r2SCAN predicts that C on O's site next to Ga on Si's site in α-quartz SiO2 (P3221) (in its lowest form at each charge) (remark: the pair may not be bound; depends on the cell's size; not checked against measurements) has a dε(-1/-2)/dP, referenced to the VBM of -115 meV/GPa and a pressure dependence of the (-1/-2) level depth below EC, d(EC − ET)/dP of 209 meV/GPa.

DD-PBE0 on r2SCAN geometries gives an additional Y atom in organosilicate glass (SiCOH) with a 25% fraction of CH₂ bridging groups (+1 charge state, Fermi level at the middle of the gap, averaged over supercells using the most stable site in each) (remark: not checked against measurements; the glass is a bond-switching model) a solution energy with a gas-phase Y atom as reference of -4.72 eV.

r2SCAN gives an In atom (bonded to 5 O at 2.06 to 2.20 Å) in amorphous In2O3 (defect-free, quenched sample 7) (remark: such values missed their lab check, which had only other elements; a learned potential made the glass) a QCC C_Q for In-115 of 181 MHz and an EFG asymmetry parameter η of 0.47.

LDA predicts that anatase TiO2 with 1 Gd for Ti and 1 F for O in 16 formula units (lowest arrangement found, stress-free, space group P1, the ideal anatase cell's axes a ≤ b) (remark: not checked against measurements; functionals give different space groups; includes local shifts around the defects) has a mean polar off-centring of titanium along the a axis of 0.006 angstrom, a mean polar displacement Δ_Ti along b of 0.003 angstrom and a mean Ti polar displacement ⟨uc⟩ of 0.025 angstrom.

r2SCAN+rVV10 gives the band of the skeletal bend at N bonded to two C and Hf (mixed with the skeletal bend at Hf bonded to three N and Si; the 2nd highest in wavenumber of 3 such; one mode per cell) at the reacting site after the step Si-H* + Hf(NEt2)4 → Si-Hf(NEt2)3* + HNEt2 on dimerized Si(100) slab (2×1 reconstruction, one terminal H per dimer atom) (A_cell = 1.2 nm²) (remark: not checked against measurements; the product may have lower forms) an infrared intensity per cell for polarization perpendicular to the surface of 3.3 km/mol.

ωB97M-V/SMD//B3LYP-D4 predicts that the second transition state for cleavage of the Mo–O bond in the MoO₃ cluster model MoO₂(OH)-OMoO₂OH by HF₂⁻ in water (1 further explicit water, etchant at 1 mol/L, a path on which the metal first binds the new group; at this point: Mo-F forms and H transfer) has a Wiberg bond order between the central Mo and the leaving O of 0.67, an IAO atomic charge at the Mo centre of 1.93 e, an intrinsic atomic orbital (IAO) charge of the departing oxygen of -0.81 e and a Wiberg bond index (WBI) for the incipient Mo–F bond of 0.16.

HSE06 gives interstitial H in ZrSiO4 (I41/amd) (charge 0, spin 1/2, about C1 symmetry) (remark: this charge is never the stable one) a spin population summed over all H atoms of 0.02 electrons, a spin population summed over all O atoms of 0.21 electrons, a spin population summed over all Si atoms of 0.02 electrons and a spin population summed over all Zr atoms of 0.75 electrons.

HSE06 on r2SCAN geometries predicts that an O atom (neighbours Ga at 1.84 Å (which has 4 O), Zn at 1.90 Å (3 O), Zn at 1.95 Å (4 O); 2.86 Å from the defect) at an O vacancy (charge 0; the missing O was bonded to 4 Zn; nearest metals Zn at 1.6 Å, Zn at 1.7 Å, Zn at 1.7 Å, Zn at 2.0 Å and Zn at 3.1 Å) in amorphous gallium zinc oxide with an atomic Ga:Zn ratio of 1:5 (remark: such values missed their lab check; a learned potential made the glass) has a ¹⁷O C_Q of 3.66 MHz and an EFG asymmetry parameter η of 0.81.

harmonic transition-state theory on optB88-vdW//rev-vdW-DF2 predicts that SiH₃N(CH₃)₂(ad) → SiH₂N(CH₃)₂(ad) + H(ad) on Co/Si-terminated CoSi(100) precovered with 13.7 × 10¹⁴ Si atoms/cm² (lateral cell area: 1.17 nm²) (remark: the same calculation in rev-vdW-DF2 missed its lab check on clean surfaces' barriers; may be too fast, as any rise to the separated fragments isn't counted) has a 200 °C forward rate constant, log10(k/s⁻¹) of 3.8, a 300 °C forward rate constant, log10(k/s⁻¹) of 5.3, a 400 °C forward rate constant, log10(k/s⁻¹) of 6.3 and a reactive sticking coefficient at 300 °C (log10) of -4.5.

r2SCAN+rVV10//rev-vdW-DF2 gives the reaction AlH(CH3)2* → Al(CH3)2* + H* on Al-terminated γ-TiAl(110) precovered with 7.3 Br per nm² (lateral cell area: 1.37 nm²) (remark: the same calculation in rev-vdW-DF2 missed its lab check on clean surfaces' barriers; the layer has a lower arrangement that the search missed; the barrier may be too high, as the path starts above the reactants' lowest state; the saddle has no imaginary mode on a rigid slab; the surface itself rearranges; may include a further rebuilding of the surface; any barrier to entering the layer is left out; the slab's lower magnetic state isn't used) a transition-state energy relative to the gas-phase reactant of -0.75 eV.

optB88-vdW//rev-vdW-DF2 predicts that iodine transfer to the surface (TaI₂* → TaI* + I*) on Al-terminated Al₃Ta(110) with an initial Al adatom density of 17.2 nm⁻² (lateral cell area: 1.4 nm²) (remark: the same calculation in rev-vdW-DF2 missed its lab check on clean surfaces' barriers; the top lies below the separated reactants or products) has a transition-state energy relative to that on the clean surface, both referenced to the gas phase of -0.02 eV.

r2SCAN predicts that interstitial O near the interface of amorphous HfO2 on amorphous InGaZn4O7 (2.4 Å into the amorphous HfO2 from interface 1, bonded to 3 Hf + 1 O at charge +2, bonded to 4 Hf at charge -2, Fermi level at the VBM of amorphous InGaZn4O7, against O2 molecules) (remark: one site in one model; its depth differs with its charge; not checked against measurements) has a formation energy (q = +1) of 0.78 eV.

r2SCAN+rVV10 predicts that V_S+F near the h-BN/1L-MoS₂ interface (1.5 Å inside the MoS₂ monolayer, measured from interface 1) (remark: one site in one model; shallow levels aren't counted; includes a wider rearrangement of the stack) has a stable charge q (EF at the ML MoS₂ VBM) of 1 e and a stable charge state with the Fermi level at the conduction band minimum of monolayer MoS₂ of 0.00 e.

r2SCAN predicts that diffusion of the pair of substitutional Si and a vacancy on Ru sites along the Σ3 (112)[1-10] symmetric tilt grain boundary in CsCl-type RuAl (remark: not checked against measurements; the defect's lowest form includes an antisite, and might come apart; a path might leave an antisite behind) has a barrier height for diffusive migration along [11̄0] of 2.45 eV and a barrier height for diffusive migration along [111̄] of 2.90 eV.

PBEsol on r2SCAN geometries predicts that Au substituting for W in amorphous W₃₉Si₂₃N₃₈ (mean across local environments, one per site) (remark: not checked against measurements; a learned potential made the glass; sites were chosen for an easy hop of the host's atom) has a barrier to jump into a neighbouring W vacancy of 1.44 eV.

r2SCAN on r2SCAN+rVV10 geometries predicts that a surface Ti atom (bonded to 8 Si, and to Br of the adsorbate; 0.1 Å above the adsorbate-free surface's top heavy atom; one of 2 alike) beside reacted SiBr4 (split into Br2Si (on Si and Ti) and 2 × Br (on Ti)) on clean C54-TiSi₂(001) slab (areal coverage of 0.64 per square nanometer) (remark: the thin slab distorts; the surface is metastable, as it has a lower form; other products may be lower) has an atoms-in-molecules (AIM) charge on Ti in the ground state of 1.35 e, a final-state Bader charge of Ti, including the core-hole charge of 0.95 e and a range of initial-state Ti 2p3/2 core-level shifts among like atoms (max − min) of 0.10 eV.